DFT results

B solute at the Cu(111)∥bcc-Ta(110) CSL interface, 0.78 nm² of interface per solute atom, supercell with 14:10 surface cells, rotation angle 10.2°, in-plane strains in Ta of 3.1% and -2.7% / GGA-PBEsol (remark: the same calculation in r2SCAN missed its lab check; an idealized interface, with no sites tried inside the Ta; the conductor would break within itself first) / Rice-Wang change in the work of separation per solute atom (negative if embrittling) (solute on the Ta fracture surface): 0.13 eV
the reaction Ti(cyclo[CCHCHCHCH])(CH3)2(Cp)* → Ti(CH3)2(Cp)* + cyclo[CCHCHCHCH]* on Al-terminated Al3Ti(110) / r²SCAN+rVV10//rev-vdW-DF2 (remark: this method puts whole depositions too far uphill; may include the slab's own magnetism) / reaction energy (each species adsorbed separately): -0.02 eV
vacuum-separated HfO2 (011) slab containing 8 cation planes and constructed from the non-centrosymmetric orthorhombic structure (space group Pca2_1), P ∥ c, 3 H2O(ads) per face, 37 Å² cell / r²SCAN+rVV10 (remark: not checked against measurements) / mean cation Bader charge in cation layer 1 (counted from the polarization's positive face): 2.66 e / mean cation Bader charge in cation layer 2 (counted from the polarization's positive face): 2.66 e / mean cation Bader charge in cation layer 3 (counted from the polarization's positive face): 2.66 e / mean cation Bader charge in cation layer 4 (counted from the polarization's positive face): 2.66 e / mean cation Bader charge in cation layer 5 (counted from the polarization's positive face): 2.66 e / mean cation Bader charge in cation layer 6 (counted from the polarization's positive face): 2.66 e
zinc-blende SiC, Zn_{Si} center, q = -2 / HSE / on-site force constant of Zn (in any direction): 13.3 eV/Å²
ScRh3C (No. 221), r2SCAN-optimized geometry / GGA-PBEsol (remark: its Fermi surface is small, so slight doping could change this greatly) / mean Fermi velocity: 2.90 ×10⁵ m/s
α-quartz SiO2, P_{Si}-H_{i}, lowest formation energy configuration for each q / HSE (remark: not checked against measurements) / lowest principal value of the elastic dipole (positive if it expands the crystal) (charge 0): -5.9 eV / middle principal value of the elastic dipole (positive if it expands the crystal) (charge 0): 2.9 eV / highest principal value of the elastic dipole (positive if it expands the crystal) (charge 0): 4.8 eV
H atom transfer from adsorbed CH3C(CH3)NH to the Al-terminated Al3Ta(110) surface, leaving CH3C(CH3)N* / r²SCAN+rVV10//rev-vdW-DF2 (remark: the same calculation in rev-vdW-DF2 missed its lab check; a structure isn't fully relaxed; the program warned about an electronic state) / activation barrier from the adsorbed reactant: 1.09 eV / energy of the transition state relative to the gas-phase reactant: -0.26 eV
the gas-phase reaction MoHCp(CO)3 → MoH(CO)3 + Cp / ωB97M-V//PBE0-D3(BJ) (remark: not checked against measurements) / reaction enthalpy at 298 K: 495.3 kJ/mol
surface reaction CH2C_ads → CHC_ads + H_ads on single-crystal Mo(110) / RPBE//rev-vdW-DF2 (remark: the saddle is mainly another motion than the bond's breaking) / activation barrier from the adsorbed reactant: 0.14 eV
amorphous ternary oxide containing gallium and zinc in a mole ratio of 1 to 2, Zn atom (bonded to 4 O; 2.57 Å from the defect) at interstitial H (charge -1; as H on metal; nearest metals Zn at 1.6 Å, Zn at 1.6 Å, Zn at 2.6 Å, Zn at 2.8 Å and Zn at 3.5 Å) / HSE06 on r²SCAN geometries (remark: such values missed their lab check; a learned potential made the glass; usually not the lowest form at this charge; includes a lasting rearrangement of the glass) / quadrupole coupling C_Q of ⁶⁷Zn: 23.3 MHz
amorphous In-Zn oxide (In:Zn = 1:1), O atom (bonded to 1 In and 3 Zn; 3.05 Å from the defect) at an O vacancy holding one H (charge +1; as H on metal; the missing O was bonded to 3 In and 1 Zn; nearest metals Zn at 1.9 Å, In at 2.2 Å, In at 2.6 Å, In at 2.7 Å and Zn at 2.7 Å) / LAK on r²SCAN geometries (remark: such values missed their lab check; a learned potential made the glass) / quadrupole coupling C_Q of ¹⁷O: 4.01 MHz
the reaction cyclo[CH(SiI)CHCHCHCH]* → (Cp)* + SiI* on Si-terminated MnP-type RhSi(011) (axes b < a < c) / harmonic transition-state theory on r²SCAN+rVV10//rev-vdW-DF2 (remark: the same calculation in rev-vdW-DF2 missed its lab check on barriers; further bonds break past the saddle) / log10 of the forward rate constant in s⁻¹ (200 °C): 5.5 / log10 of the forward rate constant in s⁻¹ (300 °C): 6.9 / log10 of the forward rate constant in s⁻¹ (400 °C): 7.9 / log10 of the backward rate constant in s⁻¹ (300 °C, per site at unit coverages): 11.7